conversion of adsorbed BH3 to adsorbed BH2 plus adsorbed hydrogen on Ir(111) covered beforehand by 1.9 hfac per nm², 1.61 nm² cell, hfac: hexafluoroacetylacetonate by r2SCAN+rVV10//rev-vdW-DF2 (remark: the same calculation in rev-vdW-DF2 missed its lab check on clean surfaces' barriers; no saddle was found on the path) → activation energy along the proposed path, from the adsorbed reactant 0.21 eV, proposed-path E_max relative to infinitely separated product adsorbates 0.16 eV
clean (10-10)-oriented GaN with a lone aluminum atom in the closest of the like top-layer sites not bonded to the reaction site, reaction Ga(CH3)3(g) → Ga(CH3)2* + CH3* (dissociative adsorption; Ga(CH3)2 goes to the N atom and CH3 to the Ga atom) at two bonded surface atoms (bare Ga and bare N), 1.32 nm² surface cell by r2SCAN+rVV10 → ΔE_ZPE of adsorption, prior to reaction 0.04 eV, change in the product's energy relative to the separated reactants on including ZPE 0.07 eV
wurtzite GaN (P63mc), B on Ga's site next to a vacancy of Ga, charge -2, C1 symmetry, local vibrational mode: the highest of 5 found about its light atoms by r2SCAN (remark: the defect has a further local mode, which wasn't calculated) → harmonic vibrational frequency shift on substituting ¹⁰B for the defect's ¹¹B 20.7 cm^-1, Δω_harm (¹⁴N → ¹⁵N at an N site 1.59 Å from the defect B) -4.5 cm^-1
(2×1)-reconstructed Si(100) carrying one F on every dimer atom, etch step Cl(g) → Cl (on its neighbour Si), with none of the surface's bonds parted (the first reaction of Cl• near the Si-Si back bond of (*Si)2SiF2; once the site has reacted with 1 F2), 1.18 nm² surface cell by r2SCAN+rVV10 (remark: its electronic state is in doubt; the etchant has already bound at the start; the path was followed in a higher electronic state; the saddle may be that of another motion) → ΔE_ZPE for the forward barrier, taken from the beginning of the path -0.03 eV
zircon (ZrSiO4), La_Zr-N_O associate, charge +1, spin 1/2, about C1 symmetry, nucleus: O with 1 N at 1.37 Å, 1 Si at 1.75 Å and 1 Zr at 2.28 Å, 1.37 Å from the atom with the most spin by HSE06 (remark: a lower, rearranged state exists) → smallest-magnitude principal value of the ¹⁷O hyperfine tensor 7.38 MHz, principal component of A(¹⁷O) with the second-largest magnitude 10.5 MHz, ¹⁷O HFC principal value A_ii (greatest in magnitude) -71.4 MHz, core-polarization contribution to the ¹⁷O isotropic hyperfine coupling constant 20.2 MHz
Al4 As1 Sb3 (P-43m), Cd_Al center, ordered alloy, at the chemical-potential limit that minimizes the defect formation energy, μ_Cd = 0 eV and μ_Al = -0.32 eV referenced to the elements by r2SCAN+rVV10 with HSE06 band edges (remark: the defect may not keep this charge in a larger cell; not checked against measurements) → defect formation energy at the valence band maximum (q = +1) 1.71 eV
gas-phase dissociative electron attachment e⁻ + SiMe3(StBu) → SiMe2(StBu)⁻ + CH3 by CCSD(T)//ωB97X-D3(BJ) (remark: not checked against measurements) → thermochemical threshold at 0 K 2.35 eV
Si–Si bond rupture in aqueous medium with OH⁻ as the etching species (silicon represented by the cluster Si(SiH3)F2–SiH3), with 2 extra explicit water molecules and 1 M etchant, via an associative route other than the lowest route identified by r2SCAN-D4/SMD//B3LYP-D4 (remark: this method missed its lab check; rough, as a constrained structure stands in for a saddle) → ΔG‡(25 °C, largest rise from reactants or any earlier minimum) 42.4 kJ mol⁻¹
(Si2O)≡Si• + Br near the interface of HfO2/SiO2 on Si(001), interface 4 (lower Si(001) face in contact with SiO2), 0.5 Å into the Si by HSE06 (remark: one site in one model; the site was built around H, so may be tight; a lower structure may be missing; its depth differs with its charge; not checked against measurements) → dissociation energy for release of a free Br atom, defect charge q = 0 in both initial and final states 3.66 eV, bromine binding energy referenced to the free atom for a Fermi level at the silicon valence band edge (positive when bound) 3.42 eV, Br binding energy with respect to the isolated atom, Fermi energy at the centre of the Si band gap (positive if binding is favourable) 3.66 eV, E_bind (isolated Br atom reference, E_F = E_CBM(Si), > 0 if bound) 3.63 eV
the aqueous cleavage of the Ga-O bond of Ga(OH)2(H2O)-OSi(OH)3 (a cluster model of a silicate of Ga) by acid hydrolysis with H3O⁺, 3 further explicit waters, etchant at 1 mol/L, hydrolysis by ωB97M-V/C-PCM//B3LYP-D4 (remark: this method missed its lab check; includes the metal's uptake of water; the metal may hold too few waters; forms with a further bridge, which can be much lower, were left out) → Gibbs energy change ΔG for forming the prereaction complex from the separated reactants at 25 °C -27.8 kJ mol⁻¹, ΔG(separated reactants → product complex) at 25 °C 10.0 kJ mol⁻¹
amorphous Al2O3 between Mo(110) electrodes, Al atom (bonded to 3 O at 1.82 to 1.86 Å and 3 Mo at 2.78 to 3.00 Å; 2.3 Å into the amorphous Al2O3 from the electrode's outer plane) in a stack by r2SCAN ΔSCF (remark: atoms' shifts narrowly missed their lab check; one small model of the interface; the stack has a lower, rebuilt form; the shift's zero is unsure by a few tenths of an eV; the frozen core made Al's shifts 12% off in test molecules) → Al 2p peak shift toward higher binding energy from the average position in a-Al2O3 at 3 to 5.5 Å from the metal surface -1.24 eV
In-Ga-Zn oxide (amorphous, 1:3:2 metal atomic ratio), O atom (bonded to 1 Ga and 3 Zn at 1.89 to 2.00 Å), pristine, quenched model 8 by HSE06 on r2SCAN geometries (remark: such values missed their lab check; a learned potential made the glass) → ¹⁷O quadrupole coupling constant (C_Q) 1.73 MHz
monoclinic Hf0.5Zr0.5O2, space group P21/c, with Sc on 12.5% and W on 6.25% of cation sites, stress-free, Hf13Zr13Sc4W2O64 SQS supercell, one configuration by r2SCAN+rVV10 (remark: not checked against measurements) → shortest lattice parameter of the pseudocubic cell 5.089 angstrom, intermediate-length cell edge in the pseudocubic setting 5.189 angstrom, maximum pseudocubic lattice parameter 5.248 angstrom
monoclinic gallium(III) oxide, Zr_Ga-V_Ga associate, on a 4-coordinated Ga (⟨Ga–O⟩ = 1.84 Å) and a 6-coordinated Ga (⟨Ga–O⟩ = 2.00 Å), M = 1 μB (q = -1) and 0 μB (q = -2), metastable structure at q = -1, -2 by DD-r2SCAN (remark: one charge is never the lowest (negative U); the host also self-traps holes; such values missed their lab check) → vertical transition energy for radiative hole capture, initial charge state -2 1.61 eV, vertical hole photoionization energy of the defect in charge state -1 4.31 eV
gas-phase insertion pathway from AlF3 + SiHCl to Al(SiHClF)F2 by CCSD(T)//ωB97X-D3(BJ) (remark: the same calculation in ωB97M-V missed its lab check on activation energies) → enthalpic barrier at 298 K from infinitely separated reactants along the singlet reaction path -66.5 kJ mol⁻¹
CHCCC(ads) → CCCC(ads) + H(ads) on RuAl(110) with mixed Al/Ru termination by harmonic transition-state theory on r2SCAN+rVV10//rev-vdW-DF2 (remark: the same calculation in rev-vdW-DF2 missed its lab check on barriers; the slab's lower magnetic state isn't used) → log10 k_f(200 °C) in s⁻¹ 7.5, log10 k_f(300 °C) in s⁻¹ 8.5, log10 k_f(400 °C) in s⁻¹ 9.3, 300 °C reverse rate constant per site at unit coverages, log10(k/s⁻¹) 6.3
niobium (Im-3m), Cr_i diffusion by RPBE on r2SCAN geometries (remark: not checked against measurements) → formation energy of the highest transition state for Cr migration, referenced to bulk Cr 3.12 eV
adsorbate-free Cu(111), C atom (bonded to H, 2 C and In; one of 3 alike) of intact adsorbed InCp, θ = 1.14 nm⁻² by r2SCAN ΔSCF on r2SCAN+rVV10 geometries (remark: not checked against measurements; a charge-transfer final state, so the main line may lie higher) → core-level C 1s binding-energy shift (relative to C bonded to H, 2 C and In in gaseous InCp, after adding the adsorbate-free surface's work function) -0.51 eV, final-state (screening) part of the C 1s shift (relative to C bonded to H, 2 C and In in gaseous InCp, after adding the adsorbate-free surface's work function) -1.90 eV
HfC (Fm-3m), Ag on C's site by r2SCAN → QTAIM atomic charge q(Ag) -0.87 e, local magnetic moment on Ag 0 μB, trace of the relaxation volume tensor 16.0 Å³, nearest Ag–Hf separation 2.57 angstrom, nearest Ag–C separation 3.28 angstrom
zircon-type hafnium silicate, La_Hf-P_Si associate, q = 0, C2v by RPBE at r2SCAN's lattice → average P–O bond length over 4 bonds to the defect P 1.543 angstrom
amorphous In-Ga-Zn oxide (In:Ga:Zn = 5:1:6), H atom (of a hydroxyl; nearest O at 0.971 and 2.31 Å; its O has In at 2.18 Å (which has 5 O), In at 2.22 Å (6 O), In at 2.55 Å (6 O)) at interstitial H (charge +1; as a hydroxyl; nearest metals In at 2.6 Å, In at 2.7 Å, In at 2.7 Å, Zn at 2.9 Å and Ga at 2.9 Å) by r2SCAN (remark: such values missed their lab check, which had only other elements; a learned potential made the glass; includes a lasting rearrangement of the glass) → ²H quadrupole coupling constant C_Q 0.287 MHz, EFG tensor asymmetry 0.03
reaction Rh(CH2CHCH)* → Rh* + CH2CHCH* on Al/Rh-terminated RhAl(110) precovered with 11.9 Al per nm², surface cell area 1.01 nm² by harmonic transition-state theory on RPBE//rev-vdW-DF2 (remark: the saddle has no imaginary mode on a rigid slab; the surface itself rearranges) → log10 k_f(200 °C) in s⁻¹ 9.4, log10 k_f(300 °C) in s⁻¹ 10.1, log10 k_f(400 °C) in s⁻¹ 10.6, 300 °C reverse rate constant per site at unit coverages, log10(k/s⁻¹) 3.5
zinc oxide, Mo_Zn center, charge +3, spin 1/2, about Cs symmetry, nucleus: Mo with 5 O at 1.79 to 2.16 Å, part of the defect and with the most spin by HSE06 → Voronoi atomic spin population ρ 0.793 electrons, s-orbital spin population in the atom's PAW sphere 0.003 electrons, site-projected net spin of p character (PAW sphere) -0.002 electrons, integrated d spin density inside the atomic PAW sphere 0.740 electrons, f-projected spin magnetization within the atom's PAW sphere 0.001 electrons
monoclinic (P21/c) ZrO2 with Sc on 6.25% of cation sites and H on 3.12% of anion sites, stress-free, Zr30Sc2O62H2 SQS supercell, one configuration by r2SCAN → tr(ε^S)/3 (static, relative) 19.5, lowest principal static dielectric constant at constant strain 16.4, intermediate principal value of the clamped static dielectric tensor 20.4, largest principal static dielectric constant at fixed strain 21.6